Simulation summary

At the HSE06 level, Mn on Ga's site in InGaZnO4 in P2/m (Ga and Zn ordered in rows, charge +1, spin 3/2, about Cs symmetry, nucleus: Mn with 5 O at 1.78 to 2.02 Å, part of the defect and with the most spin) (remark: transition-metal guests' couplings missed their lab check; the orbital term is left out, and may be large) shows a ⁵⁵Mn isotropic hyperfine coupling constant of -117 MHz and an A_aniso(⁵⁵Mn) (A∥ = A_iso + 2A_aniso) of -9.65 MHz.
At the DD-PBE0 on HSE06 geometries level, a vacancy of Si next to interstitial O in diamond cubic Si in Fd-3m (charge +1, spin 1/2, about C2v symmetry, nucleus: Si with 3 Si at 2.32 to 2.33 Å, with the most spin, mean of 2 alike) shows an integrated spin magnetization in the atom's Voronoi volume of 0.279 electrons.
At the LAK + Landauer transport level, Σ5 (310)[001] symmetric tilt grain boundary of Cu3Au-type Al3Sc with substitutional Ru on Sc sites (0.95 at/nm² of solute) (remark: the same calculation in r2SCAN missed its lab check on pure metals' clean boundaries; may not be converged) shows an additional specific resistance due to the solute of 0.3 fΩ m², a RA product of 2.11 fΩ m², an electron reflection coefficient R (mean) of 54.9 % and a Landauer conductance per unit area of 0.2607 ×10¹⁵ S/m².
According to RPBE on rescaled rev-vdW-DF2 geometries, subsurface interstitial Si under the Ta(110) surface (1.6 Si atoms/nm², most stable site 2.15 to 4.3 Å deep) (remark: the same calculation in rev-vdW-DF2 missed its lab check on pure metals; metastable, as a structure with a displaced host atom lies over 1 eV lower) has an absorption energy (Si taken from solid Si, negative if exothermic) of 2.26 eV and an energy with respect to surface-adsorbed Si of 2.94 eV.